Simulation summary

atomic H coadsorbed with 6.2 preadsorbed Br atoms per nm² on Mo(110), A = 1.12 nm²; RPBE//rev-vdW-DF2 (remark: the same calculation in rev-vdW-DF2 missed its lab check on clean surfaces); formation energy (against H2(g)): -0.48 eV; change in adsorption energy from the clean surface (positive if weaker): 0.10 eV
SiH4/GaN(0001) with OH and H2O on the top-layer Ga atoms in a 3:1 ratio, associative (non-dissociative) adsorption at 0.95 nm⁻²; RPA+rSE@PBEsol//r2SCAN+rVV10 (remark: not checked against measurements; the slab has an unscreened polarization field; the surface is metastable, as it has a lower form; at best metastable, as a reacted form is lower in r2SCAN+rVV10); adsorption energy (negative if bound): -0.19 eV